Crystal & Symmetry & Method & Result \\
\hline
Ta-Al compound TaAl2 & Pnma, No. 62 & DFT-r2SCAN & mean Bader charge (Ta) -0.73 e; mean Bader charge (Al) 0.36 e \\
Zr2CoBi & P21/m & DFT-r2SCAN & elastic constant (C44) 77.0 GPa; elastic constant (C55) 55.9 GPa; elastic constant (C66) 60.6 GPa; elastic constant (C15) -21.7 GPa; elastic constant (C25) 6.6 GPa; elastic constant (C35) -6.9 GPa \\
YSbSe & I4/mmm, No. 139 & DFT-HSE06 & calculated band gap 0.0 eV \\
NiPd2Zn4 & I4/mmm & DFT-r2SCAN & volume 14 Å³/atom \\
W-Al compound WAl3 & C2/m, No. 12 & DFT-r2SCAN & volume 15 Å³/atom \\
Y6Mg23Bi & Fm-3m & DFT-r2SCAN & formation energy -0.2 eV/atom \\
NaB6C6N12H30I & R-3 & r2SCAN+rVV10 & mean Bader charge (Na) 0.89 e; mean Bader charge (B) 1.99 e; mean Bader charge (C) 0.59 e; mean Bader charge (N) -1.39 e; mean Bader charge (H) 0.03 e; mean Bader charge (I) -0.69 e \\
CaCo(SO4)2 & C2/m & r2SCAN+U shifted to the HSE06 gap & refractive index at long wavelengths 1.65; electronic permittivity 2.71; refractive index at 589 nm 1.66; birefringence at long wavelengths 0.026; birefringence at 589 nm 0.027; Abbe number 68 \\
K2TcI4Br2 & C2/m, No. 12 & DFT-HSE06 & calculated least direct gap 1.89 eV \\
cesium titanium bromide (Cs3TiBr6) & C2/c, No. 15 & r2SCAN+U+rVV10 shifted to the HSE06 gap & refractive index at long wavelengths 1.73; electronic permittivity 2.98; refractive index at 589 nm 1.77; birefringence at long wavelengths 0.020; birefringence at 589 nm 0.025; onset of direct absorption at 1 per μm 3.87 eV \\
Sr6Sb3As & P21/c, No. 14 & r2SCAN+rVV10 & electrons per atom (filled shells, Sb 5s) 1.8; band centre from the valence band top (filled shells, Sb 5s) -7.77 eV; electrons per atom (filled shells, Sb 5p) 4.9; band centre from the valence band top (filled shells, Sb 5p) -0.86 eV; electrons per atom (filled shells, As 4s) 1.8; band centre from the valence band top (filled shells, As 4s) -9.20 eV \\
Nd-Au-Al compound NdAuAl & Pnma, No. 62 & DFT-r2SCAN & mean Bader basin volume (Nd) 20.5 Å³; mean Bader basin volume (Au) 33.1 Å³; mean Bader basin volume (Al) 13.0 Å³ \\